We ran r2SCAN ΔSCF on r2SCAN+rVV10 geometries on a surface Ir atom (bonded to 9 Ir, and to Ge of the adsorbate; 0.1 Å above the adsorbate-free surface's top heavy atom) beside reacted GeCl4 (split into Cl3Ge (on Ir) and Cl (on Ir)) on adsorbate-free Ir(111) (coverage 0.98 per nm²) (remark: its lab check passed, but had no case like this; other products may be lower) and found that its Ir 4f7/2 core-level binding energy relative to EF (calibrated against one experimental peak) is 60.64 eV, its binding energy offset of the iridium 4f7/2 photoemission peak from the substrate's own peak is -0.17 eV, its initial-state contribution to the substrate-referenced iridium 4f7/2 binding-energy shift is -0.35 eV and its relaxation contribution to the Ir 4f7/2 chemical shift with respect to the substrate peak is 0.18 eV.
When an fcc Rh bicrystal boundary of asymmetric tilt type, 56.4° about [111], plane pair (-5 9 -4)/(-18 7 11) is calculated with LAK + Landauer transport (remark: the same calculation in r2SCAN missed its lab check; may depend on the cell's size; a form of nearly equal energy has another resistance; may not be converged), the resistance–area product (RA) is 0.394 fΩ m², the mean electron reflection probability for incidence from the (-5 9 -4) grain is 47.7 %, the mean electron reflection probability for incidence from the (-18 7 11) grain is 48.0 % and the Landauer conductance divided by cross-sectional area is 1.214 ×10¹⁵ S/m².
We ran RPBE//r2SCAN+rVV10 on the reaction HCl(g) → HCl(surface, split or whole) on hydroxyl-terminated m-HfO2 (-111), 2.3 terminal plus 2.3 bridging OH per nm², at a HCl coverage of 4.6 per nm² (1.31 nm² cell) (remark: not checked against measurements) and found that its integral reaction energy at this coverage, averaged from zero coverage is -0.82 eV and its interval-averaged reaction energy (coverage from 3.1/nm² to the current coverage) is -0.35 eV.
We ran ωB97M-V//ωB97X-D3(BJ) on gaseous SbH2(SMe) (name: dihydrido(methanethiolato)antimony) and found that its contribution of antimony 5p atomic orbitals to the molecular orbital holding the excess electron in the relaxed anion is 62 %, its contribution of sulfur 3p atomic orbitals to the molecular orbital holding the excess electron in the relaxed anion is 29 %, its added-electron orbital character not attributable to occupied free-atom shells (geometry-optimized anion) is 5 % and its r.m.s. radius of the attached electron's orbital in the geometry-optimised anion is 2.5 Å.
We ran RPBE-D3//r2SCAN+rVV10 on SiH2I2 adsorbed on α-cristobalite SiO2(101) with 2.4 OSiMe3 and 2.4 OH per nm² (coverage 0.61 per nm², intact) (remark: not checked against measurements; one of several forms of this termination) and found that its ΔE_ads (negative means binding) is -0.44 eV.
We ran transition-state theory on r2SCAN+rVV10 on the reaction triazole* → triazole at a full inhibitor layer of 1,2,4-triazole (bound by triazole + OH* → C2H2N3* + H2O; 2.7 per nm²) on amorphous Al2O3 with 7.2 OH per nm² (1.11 nm² cell) (remark: this method missed its lab check on layers' densities and losses; one patch of a glass that a learned potential made; the slab has a lower form) and found that its −kB d ln k_des/d(1/T) of the gaseous product at 250 °C is 1.20 eV, its base-10 logarithm of the Arrhenius A factor for release of the gaseous product from the surface, in s⁻¹, at 250 °C is 17.8 and its 250 °C desorption rate constant of the gaseous product, as log10(k/s⁻¹) is 6.3.
We ran r2SCAN with HSE06 band edges on the As_Ta defect in orthorhombic tritantalum pentanitride (on the 8f site with 6 N neighbours at a mean 2.09 Å, with chemical potentials relative to the elements of 0 eV for As and -1.68 eV for Ta) (remark: a lower state may be missing; not checked against measurements) and found that its ΔEf(q = +4) with the Fermi energy at the VBM is 1.55 eV, its ΔEf(q = 0) with the Fermi energy at the VBM is 4.28 eV, its ΔEf(q = -2) with the Fermi energy at the VBM is 7.87 eV and its defect formation energy E^f for a mid-gap Fermi level is 4.28 eV.
When the (9 9 -2) face of molybdenum (Mo) (space group Im-3m) (unreconstructed, vicinal to (110)) is calculated with LDA on rescaled PBEsol geometries (remark: not checked against measurements), the surface energy is 3.40 J/m².
When an added Al atom in a-Ru50Ta50 (relaxed from the largest voids, mean over sites) is calculated with RPBE on r2SCAN geometries (remark: not checked against measurements; a learned potential made the glass), the dissolution energy relative to bulk Al is -0.36 eV and the dissolution energy at the saddle point of the lowest-barrier hop, relative to bulk Al is 0.88 eV.
We ran r²SCAN on a Zn atom (bonded to 4 O; 1.97 Å from the defect) at an O vacancy (charge +2; the missing O was bonded to 1 In, 1 Ga and 1 Zn; nearest metals Zn at 2.0 Å, In at 2.3 Å, Ga at 2.9 Å, Zn at 3.2 Å and Ga at 3.3 Å) in InGaZnO4 (amorphous, low density, 4.75 g/cm³) (remark: such values missed their lab check; a learned potential made the glass) and found that its ⁶⁷Zn quadrupole coupling constant (C_Q) is 26.3 MHz and its η (EFG) is 0.47.
We ran PBEsol + defect scattering theory on carbon displaced off-center from the aluminum lattice site in Pt2Al3 (space group P-3m1) (the 2d Al site) (remark: not checked against measurements) and found that its isotropic average of the dilute-limit defect resistivity per at.% is 17.7 μΩ cm per at.%.
When one NO molecule in hydrogenated amorphous SiCN with 21 atomic percent hydrogen (simulated as Si46N32C26H28) (at one cell's lowest site, centred 2.27 Å from the nearest atom of the undisturbed glass, closest contact N to H 2.18 Å, at rest) is calculated with r2SCAN+rVV10 (remark: the glass is a bond-switching model; the search can miss sites where the gas takes an electron or reacts; for the intact gas, which may also react with the glass; the gas is partly an ion, which semilocal DFT favours; another electronic state may be lower), the QTAIM charge of the molecule is -0.43 e, the guest-to-free-molecule spin moment ratio is 1.39, the guest molecule bond length is 1.210 Å, the maximum atomic displacement of the glass is 0.22 Å and the strain energy of the glass network is 0.15 eV.